Calculated properties

r²SCAN run on Ca12Sn3SiO4 in Im-3m finished: calculated density = 3.493 g/cm³, mean nearest-neighbour distance = 2.596 angstrom, a-axis lattice constant = 9.595 angstrom, mean nearest-neighbour (NN) distance of tin for a coordination number of 12 = 3.401 angstrom, mean nearest-neighbour (NN) distance of silicon for a coordination number of 12 = 3.367 angstrom